With r²SCAN, intrinsic part, bands filled at 300 K, we obtain for D019 Ir$_{3}$W (P6$_{3}$/mmc, No. 194) a r2SCAN spin Hall conductivity with spin polarization parallel to the spin current of 106 ħ/e S/cm and a spin Hall conductivity σ$_{SH}$ from the r2SCAN meta-GGA of 80 ħ/e S/cm. With r²SCAN, intrinsic part, bands filled at 300 K, we obtain for Pt$_{2}$OsTh$_{3}$ (Pnma, No. 62) a r2SCAN spin Hall conductivity with spin polarization parallel to the spin current of 170 ħ/e S/cm and a spin Hall conductivity σ$_{SH}$ from the r2SCAN meta-GGA of 507 ħ/e S/cm. Calculations on Pt7Ga (Fm-3m) with r²SCAN, intrinsic part, bands filled at 300 K yield a r2SCAN spin Hall conductivity with spin polarization parallel to the spin current of 0 ħ/e S/cm and a spin Hall conductivity σ$_{SH}$ from the r2SCAN meta-GGA of 1227 ħ/e S/cm. Calculations on In$_{2}$Sc$_{3}$Te$_{6}$ (C2/m, No. 12) with r²SCAN, intrinsic part, bands filled at 300 K yield a r2SCAN spin Hall conductivity with spin polarization parallel to the spin current of 16 ħ/e S/cm and a spin Hall conductivity σ$_{SH}$ from the r2SCAN meta-GGA of 32 ħ/e S/cm. Calculations on PdNb$_{2}$S$_{5}$ (C2/m, No. 12) with r²SCAN, intrinsic part, bands filled at 300 K yield a r2SCAN spin Hall conductivity with spin polarization parallel to the spin current of 55 ħ/e S/cm and a spin Hall conductivity σ$_{SH}$ from the r2SCAN meta-GGA of -5 ħ/e S/cm. Calculations on Th3Ge2 (P4/mbm) with r²SCAN, intrinsic part, bands filled at 300 K yield a r2SCAN spin Hall conductivity with spin polarization parallel to the spin current of 209 ħ/e S/cm and a spin Hall conductivity σ$_{SH}$ from the r2SCAN meta-GGA of -330 ħ/e S/cm. With r²SCAN, intrinsic part, bands filled at 300 K, we obtain for InSb$_{2}$Te (P4/mmm, No. 123) a r2SCAN spin Hall conductivity with spin polarization parallel to the spin current of 191 ħ/e S/cm and a spin Hall conductivity σ$_{SH}$ from the r2SCAN meta-GGA of -125 ħ/e S/cm. With r²SCAN, intrinsic part, bands filled at 300 K, we obtain for MoTa (Cmmm, No. 65) a r2SCAN spin Hall conductivity with spin polarization parallel to the spin current of 83 ħ/e S/cm and a spin Hall conductivity σ$_{SH}$ from the r2SCAN meta-GGA of -495 ħ/e S/cm. Calculations on Ir$_{9}$La$_{2}$B$_{6}$ (P6/mmm, No. 191) with r²SCAN, intrinsic part, bands filled at 300 K yield a r2SCAN spin Hall conductivity with spin polarization parallel to the spin current of 67 ħ/e S/cm and a spin Hall conductivity σ$_{SH}$ from the r2SCAN meta-GGA of -227 ħ/e S/cm. Calculations on niobium monoarsenide (Pnma, No. 62) with r²SCAN, intrinsic part, bands filled at 300 K yield a r2SCAN spin Hall conductivity with spin polarization parallel to the spin current of 85 ħ/e S/cm and a spin Hall conductivity σ$_{SH}$ from the r2SCAN meta-GGA of -280 ħ/e S/cm. With r²SCAN, intrinsic part, bands filled at 300 K, we obtain for Hf$_{3}$YN$_{4}$ (P6$_{3}$/mmc, No. 194) a r2SCAN spin Hall conductivity with spin polarization parallel to the spin current of 63 ħ/e S/cm and a spin Hall conductivity σ$_{SH}$ from the r2SCAN meta-GGA of -55 ħ/e S/cm. With r²SCAN, intrinsic part, bands filled at 300 K, we obtain for kappa-phase Mo$_{4}$Zr$_{9}$B a r2SCAN spin Hall conductivity with spin polarization parallel to the spin current of 121 ħ/e S/cm and a spin Hall conductivity σ$_{SH}$ from the r2SCAN meta-GGA of -177 ħ/e S/cm. With r²SCAN, intrinsic part, bands filled at 300 K, we obtain for NbZrC$_{2}$ (R-3m, No. 166) a r2SCAN spin Hall conductivity with spin polarization parallel to the spin current of 30 ħ/e S/cm and a spin Hall conductivity σ$_{SH}$ from the r2SCAN meta-GGA of -165 ħ/e S/cm. Calculations on BiIn$_{5}$Ca$_{2}$ (P4/mmm, No. 123) with r²SCAN, intrinsic part, bands filled at 300 K (remark: two meshes differ by 12) yield a r2SCAN spin Hall conductivity with spin polarization parallel to the spin current of 12 ħ/e S/cm. With r²SCAN, intrinsic part, bands filled at 300 K, we obtain for ReW$_{3}$Ta$_{6}$ (P2$_{1}$/m, No. 11) (remark: two meshes differ by 67) a r2SCAN spin Hall conductivity with spin polarization parallel to the spin current of 100 ħ/e S/cm. With r²SCAN, intrinsic part, bands filled at 300 K, we obtain for CsCl-type TcTi a r2SCAN spin Hall conductivity with spin polarization parallel to the spin current of 0 ħ/e S/cm and a spin Hall conductivity σ$_{SH}$ from the r2SCAN meta-GGA of -14 ħ/e S/cm. With r²SCAN, intrinsic part, bands filled at 300 K, we obtain for Ta5Se4 (I4/m) a r2SCAN spin Hall conductivity with spin polarization parallel to the spin current of 86 ħ/e S/cm and a spin Hall conductivity σ$_{SH}$ from the r2SCAN meta-GGA of -252 ħ/e S/cm. With r²SCAN, intrinsic part, bands filled at 300 K, we obtain for Pd$_{2}$SbTe (P-6m2, No. 187) a r2SCAN spin Hall conductivity with spin polarization parallel to the spin current of 379 ħ/e S/cm and a spin Hall conductivity σ$_{SH}$ from the r2SCAN meta-GGA of 158 ħ/e S/cm. With r²SCAN, intrinsic part, bands filled at 300 K, we obtain for BiPbGa (I4mm, No. 107) a r2SCAN spin Hall conductivity with spin polarization parallel to the spin current of 225 ħ/e S/cm and a spin Hall conductivity σ$_{SH}$ from the r2SCAN meta-GGA of 791 ħ/e S/cm. Calculations on Sb$_{4}$P$_{3}$S (Pm, No. 6) with r²SCAN, intrinsic part, bands filled at 300 K yield a r2SCAN spin Hall conductivity with spin polarization parallel to the spin current of 305 ħ/e S/cm and a spin Hall conductivity σ$_{SH}$ from the r2SCAN meta-GGA of 174 ħ/e S/cm. With r²SCAN, intrinsic part, bands filled at 300 K, we obtain for Ta$_{4}$Ca$_{3}$O$_{12}$ (Im-3m, No. 229) a r2SCAN spin Hall conductivity with spin polarization parallel to the spin current of 0 ħ/e S/cm and a spin Hall conductivity σ$_{SH}$ from the r2SCAN meta-GGA of -57 ħ/e S/cm. With r²SCAN, intrinsic part, bands filled at 300 K, we obtain for TlPdLa (P-62m, No. 189) a r2SCAN spin Hall conductivity with spin polarization parallel to the spin current of 229 ħ/e S/cm and a spin Hall conductivity σ$_{SH}$ from the r2SCAN meta-GGA of 138 ħ/e S/cm. Calculations on NiRh2Te2 (Ibam) with r²SCAN, intrinsic part, bands filled at 300 K yield a r2SCAN spin Hall conductivity with spin polarization parallel to the spin current of 187 ħ/e S/cm and a spin Hall conductivity σ$_{SH}$ from the r2SCAN meta-GGA of 87 ħ/e S/cm. With r²SCAN, intrinsic part, bands filled at 300 K, we obtain for AuThLi (P4/nmm, No. 129) a r2SCAN spin Hall conductivity with spin polarization parallel to the spin current of 119 ħ/e S/cm and a spin Hall conductivity σ$_{SH}$ from the r2SCAN meta-GGA of 321 ħ/e S/cm. Calculations on RuLaGe$_{3}$ (I4mm, No. 107) with r²SCAN, intrinsic part, bands filled at 300 K yield a r2SCAN spin Hall conductivity with spin polarization parallel to the spin current of 129 ħ/e S/cm and a spin Hall conductivity σ$_{SH}$ from the r2SCAN meta-GGA of 81 ħ/e S/cm. With r²SCAN, intrinsic part, bands filled at 300 K, we obtain for NiAs-type SnIr a r2SCAN spin Hall conductivity with spin polarization parallel to the spin current of 153 ħ/e S/cm and a spin Hall conductivity σ$_{SH}$ from the r2SCAN meta-GGA of 499 ħ/e S/cm. Calculations on La3Ir3Si2 (Pnma) with r²SCAN, intrinsic part, bands filled at 300 K yield a r2SCAN spin Hall conductivity with spin polarization parallel to the spin current of 328 ħ/e S/cm and a spin Hall conductivity σ$_{SH}$ from the r2SCAN meta-GGA of 338 ħ/e S/cm. Calculations on Sc$_{4}$Sb$_{3}$Se (Cmmm, No. 65) with r²SCAN, intrinsic part, bands filled at 300 K yield a r2SCAN spin Hall conductivity with spin polarization parallel to the spin current of 5 ħ/e S/cm and a spin Hall conductivity σ$_{SH}$ from the r2SCAN meta-GGA of -20 ħ/e S/cm. With r²SCAN, intrinsic part, bands filled at 300 K, we obtain for YTeSe (C2/m, No. 12) a r2SCAN spin Hall conductivity with spin polarization parallel to the spin current of 3 ħ/e S/cm and a spin Hall conductivity σ$_{SH}$ from the r2SCAN meta-GGA of 2 ħ/e S/cm. With r²SCAN, intrinsic part, bands filled at 300 K, we obtain for PtNiGe$_{2}$ (P2$_{1}$/m, No. 11) a r2SCAN spin Hall conductivity with spin polarization parallel to the spin current of 203 ħ/e S/cm and a spin Hall conductivity σ$_{SH}$ from the r2SCAN meta-GGA of 122 ħ/e S/cm. With r²SCAN, intrinsic part, bands filled at 300 K, we obtain for TlCoTe2 (P-3m1) a r2SCAN spin Hall conductivity with spin polarization parallel to the spin current of 50 ħ/e S/cm and a spin Hall conductivity σ$_{SH}$ from the r2SCAN meta-GGA of 72 ħ/e S/cm. With r²SCAN, intrinsic part, bands filled at 300 K, we obtain for AuAgTa$_{6}$ (Pm-3, No. 200) (remark: without its moments) a r2SCAN spin Hall conductivity with spin polarization parallel to the spin current of 60 ħ/e S/cm and a spin Hall conductivity σ$_{SH}$ from the r2SCAN meta-GGA of -772 ħ/e S/cm.